Mg$_{15}$CuPb$_{8}$ (F-43m, #216) by r2SCAN → N(E) within ~0.4 eV of E$_{F}$ 0.143 states/eV per atom
ordered Hf$_{0.25}$Zr$_{0.75}$Se$_{2}$ (R-3m, #166), neutral Hf$_{\mathrm{Zr}}$, periodic cell with 24 atoms by HSE06+D3(BJ) → theoretical largest eigenvalue gap in the neighborhood of the Fermi level 0.917 eV, theoretical highest occupied to lowest unoccupied eigenvalue gap 0.917 eV
HfS6SnTi (Cm) by HSE06+D3 → lattice parameter along the a axis 13.58 Å, lattice parameter b 3.552 Å, lattice parameter c 8.580 Å, density 4.498 g/cm³, mean nearest-neighbour distance 2.459 Å, angle between the a and c axes of the conventional cell 106.5 °
(100) Pu$_{2}$Ni$_{2}$In surface (P4/mbm, #127), slab thickness = 10.6 Å by r2SCAN (remark: not the ground state) → magnetic moment 2.05 μ_B/atom